First-principles data

- the reaction Si2Cl6* → 2 SiCl3* on Si-terminated tetragonal MoSi2(112) precovered with 3.2 N(CH3)2 per nm², 1.24 nm² cell: harmonic transition-state theory on r2SCAN+rVV10//rev-vdW-DF2 (remark: the same calculation in rev-vdW-DF2 missed its lab check on clean surfaces' barriers; DFT didn't follow the whole path; may be too fast, as any rise to the separated fragments isn't counted; further bonds break past the saddle) log10 of the forward rate constant in s⁻¹ at 200 °C -9.5, log10 of the forward rate constant in s⁻¹ at 300 °C -5.9, log10 of the forward rate constant in s⁻¹ at 400 °C -3.3, log10 of the reactive sticking probability at 300 °C, assuming no blocking by the layer -17.9
- amorphous 4:1:1 indium-gallium-zinc oxide, O atom (bonded to 2 In and 1 Ga at 1.80 to 2.11 Å), melt-quench model no. 5, without defects: LAK on r2SCAN geometries (remark: such values missed their lab check; a learned potential made the glass) ¹⁷O quadrupolar coupling constant C_Q 4.97 MHz
- zinc-blende GaP [F-43m], Si on P's site, charge 0, spin 1/2, about Cs symmetry, nucleus: Si with 4 Ga at 2.36 to 2.45 Å, part of the defect and with the most spin: r2SCAN on HSE06 geometries (remark: probably depends on the cell's size; sensitive to the k-mesh; the isotropic part lacks core polarization) ²⁹Si a<sub>iso</sub> -16.1 MHz, A<sub>dip</sub>(²⁹Si) (A∥ = A<sub>iso</sub> + 2A_dip) -22.8 MHz
- InGaZnO<sub>4</sub> (amorphous), reaction Zn-O + H2S → Zn-SH + H-O of one molecule with one Zn-O bond, lowest value found among bonds of this type: r2SCAN+rVV10 (remark: this method missed its lab check on reaction energies; a learned potential made the glass; the search is unsure in glasses with a metal; the attacked bond doesn't fully break) reaction energy ΔE referenced to the isolated molecule and the bare glass, negative if favorable -0.32 eV
- F on O's site in amorphous Ga-Zn oxide (Ga:Zn = 5:1), at an O site originally bonded to Ga at 1.81 Å, Ga at 1.92 Å, Zn at 2.02 Å: DD-PBE0 (remark: a learned potential made the glass; not checked against measurements; one site in one model) V_O filling energy per ½F<sub>2</sub> (charge 0 vacant, +1 occupied, ε<sub>F</sub> at the CBM, negative if energy is released) -3.26 eV, V_O filling energy per ½F<sub>2</sub> (charge +2 vacant, +1 occupied, ε<sub>F</sub> at the CBM, negative if energy is released) -5.74 eV
- O vacancy near the interface of amorphous SiO2 on rutile SnO2(101), 1.9 Å into the rutile SnO2 from interface 1, total charge +1, reaction: H in the O vacancy → the vacancy + H on a nearby anion: HSE06 + transition-state theory with a kT/h prefactor (remark: one path at one site in one model; a route with other bond changes is lower; not checked against measurements) lg(k<sub>f</sub>/s⁻¹), ZPE-corrected, at 125 °C -12.7, lg(k<sub>f</sub>/s⁻¹), ZPE-corrected, at 400 °C -2.0, zero-point-corrected log10 of the reverse reaction rate in s⁻¹ at 125 °C -14.4, zero-point-corrected log10 of the reverse reaction rate in s⁻¹ at 400 °C -3.0
- the gas-phase reaction Zn(C2H5)2 → ZnH(C2H5) + C2H4: optB88-vdW//PBE0-D3(BJ) (remark: the same calculation in ωB97M-V missed its lab check) ΔH<sub>rxn</sub> at 298 K 94.5 kJ/mol
- ordered Hf<sub>0.5</sub>Zr<sub>0.5</sub>O<sub>2</sub> [Pc, no. 7], La<sub>Zr</sub>–W<sub>Hf</sub>, polar orthorhombic phase, Hf and Zr in alternate (001) planes, charge -2, spin 3/2, about C1 symmetry, nucleus: O with 1 Hf at 2.05 Å, 1 W at 2.11 Å, 1 Zr at 2.18 Å and 1 La at 2.83 Å, 2.11 Å from the atom with the most spin: HSE06 hybrid DFT (remark: the sign means little, as η is near 1) electric quadrupole interaction constant eQV_zz/h of O-17 -1.97 MHz, EFG asymmetry (V<sub>xx</sub> − V<sub>yy</sub>)/V<sub>zz</sub> 0.99
- α-cristobalite SiO2(101) with 4.9 single silanols per nm², gain peak (mostly the O-H stretch of hydrogen-bonded OH bonded to Si; the higher in wavenumber of 2 such) in the infrared difference spectrum (after less before, reacting groups only, field normal to the surface, 20 cm-1 line width) of the step Ge-O-H* + HfCl4 → Ge-O-HfCl3* + HCl (earlier: GeCl4 binds at O-H and loses Cl as HCl, then H2O replaces the grafted group's Cl with OH, releasing HCl (three times)), 1.6 nm² cell: r2SCAN+rVV10 (remark: such values missed their lab check in r2SCAN+rVV10; the product may have lower forms) vibrational frequency in the harmonic approximation 3565 cm-1
- Ni<sub>3</sub>Al [Pm-3m, no. 221], He<sub>i</sub> center, most favorable site, He coordination: 6 Ni, reference state: He(g): PBEsol on rescaled r2SCAN geometries (remark: not checked against measurements; run without spin, though r2SCAN would give the crystal moments) solution energy E<sub>sol</sub> excluding zero-point energy 4.08 eV, heat of solution with the ZPE correction calculated in r2SCAN 4.14 eV
- NbSi<sub>2</sub> [P6<sub>2</sub>22, no. 180], antimony diffusion via vacancies, on the Si sublattice, in a pair with one Si vacancy: r2SCAN meta-GGA (remark: this method missed its lab check) activation energy for diffusion with a frozen-in vacancy concentration 0.52 eV
- m-ZrO<sub>2</sub>, Cl<sub>O</sub>–N<sub>O</sub>, charge +3, spin 1/2, on the O site with 3 Zr at a mean 2.09 Å and the O site with 3 Zr at a mean 2.09 Å, about C1 symmetry, nucleus: Zr with 7 O at 2.03 to 2.28 Å, 3.1 Å from the atom with the most spin: r2SCAN on HSE06 geometries ⁹¹Zr nuclear quadrupole coupling constant (NQCC) -27.3 MHz, net spin within the atom's Voronoi cell 0.011 electrons
- aminated monoclinic HfO<sub>2</sub>(001) with 3.8 bridging NH<sub>2</sub> and 3.8 bridging OH per nm², band of the bend of NH bonded to two Hf and Mo (the higher in wavenumber of 2 such; one mode per cell) at the reacting site after the step N-H* + MoO2Cl2 → N-MoO2Cl* + HCl, cell area 1.1 nm²: DFT (PBEsol) (remark: not checked against measurements; the product may have lower forms) IR band intensity per simulation cell (electric field along the surface normal) 19 km/mol
- In-Ga-O in the amorphous phase (In:Ga at. ratio 1:5), O atom (of a hydroxyl; neighbours Ga at 1.89 Å (which has 4 O), Ga at 1.91 Å (5 O); H at 0.972 Å; 0.97 Å from the defect) at interstitial H (charge -1; as a hydroxyl; nearest metals Ga at 2.5 Å, Ga at 2.6 Å, Ga at 2.8 Å, Ga at 3.0 Å and Ga at 3.2 Å): r2SCAN meta-GGA (remark: such values missed their lab check; a learned potential made the glass; metals trap two of the electrons, and in HSE06 such forms are almost never as stable as charge +1; includes a lasting rearrangement of the glass) ¹⁷O quadrupolar coupling constant C_Q 7.04 MHz, electric-field-gradient (EFG) asymmetry η 0.81
- surface reaction RuO<sub>4</sub>* → RuO<sub>3</sub>* + O* on the (110) face of CsCl-type RuSi with mixed Ru–Si termination and 16.5 preadsorbed Ru per nm², surface cell area 0.97 nm²: harmonic transition-state theory on RPBE//rev-vdW-DF2 (remark: the surface itself rearranges; the program warned about an electronic state; may be too fast, as any rise to the separated fragments isn't counted) log10 of the reactive sticking probability at 300 °C 0.0
- HfSiO<sub>4</sub> [I4<sub>1</sub>/amd, no. 141], Ti<sub>Hf</sub>–Va<sub>O</sub>, charge +2, atom: Ti with 7 O at 1.86 to 2.33 Å, part of the defect: r2SCAN meta-GGA Ti Bader charge q (ground state) 2.36 e